Formula  Theory  Remark  Adsorption energy from the free atom (negative if bound) [eV]
one Sn adatom on Si(111):F (one F on each surface Si)  r2SCAN+rVV10  this method missed its lab check on metal adatoms; a lower site may have been missed; the adatom is metastable, as it's lower once it enters or rearranges the surface; an idealized termination  -0.984
vanadium adatom on gold (100)  r2SCAN+rVV10  this method missed its lab check on metal adatoms  -3.793
lead adatom on copper (111)  PBEsol  the same calculation in r2SCAN+rVV10 missed its lab check on metal adatoms  -3.519
Bi/Ru(0001) (single adatom, 1 ML H in fcc hollows)  r2SCAN+rVV10  this method missed its lab check on metal adatoms  -2.972
a single Cl adatom on monolayer 1T-HfS2  HSE06+D3(BJ)//r2SCAN+rVV10  not checked against measurements  -0.711
one molybdenum adatom on a 1×1 commensurate titanium overlayer two atomic layers thick on Ta(110)  RPBE  the same calculation in r2SCAN+rVV10 missed its lab check on metal adatoms; the added element's arrangement is assumed  -4.073
one Zn adatom on a diamond(111) surface whose top C atoms each carry one H  r2SCAN+rVV10  this method missed its lab check on metal adatoms  -0.141
bismuth adatom on platinum (111)  PBEsol  the same calculation in r2SCAN+rVV10 missed its lab check on metal adatoms  -4.790
single F adatom on the uncovered wurtzite ZnO(10-10) surface  HSE06+D3(BJ)//r2SCAN+rVV10  not checked against measurements; the program warned about an electronic state  -1.815
single aluminum adatom on aluminum (111) with bismuth on a quarter of the top-layer lattice sites  PBEsol  the same calculation in r2SCAN+rVV10 missed its lab check on metal adatoms; the adatom is metastable, as it's lower once it enters or rearranges the surface; the added element's arrangement is assumed  -3.005
lone Al atom adsorbed on W(110) with both in-plane lattice constants expanded by 3%  r2SCAN+rVV10  this method missed its lab check on metal adatoms  -4.525
lone W atom adsorbed on Rh(111) with both in-plane lattice constants expanded by 3%  RPBE  the same calculation in r2SCAN+rVV10 missed its lab check on metal adatoms  -6.241
isolated Pd adatom on NH-terminated TiN(111) (1 ML NH on the sites of the next N layer)  r2SCAN+rVV10  this method missed its lab check on metal adatoms; an idealized termination  -1.499